HSE06 hybrid DFT predicts that RaLuAgS3 (C2/m) has a computed direct band gap of 2.06 eV, a computed Eg (with SOC) of 2.00 eV and a computed minimum direct band gap with spin-orbit coupling of 2.05 eV.